Calculated properties

According to PET-OMat-S (machine-learned potential), Ga5As4Sb (I-4) has a shear modulus (Hill average) of 36.79 GPa, a Young's modulus (Hill average) of 90.35 GPa, an elastic constant C11 of 97.11 GPa, an elastic constant C12 of 30.53 GPa, an elastic constant C13 of 38.24 GPa and an elastic constant C33 of 90.09 GPa.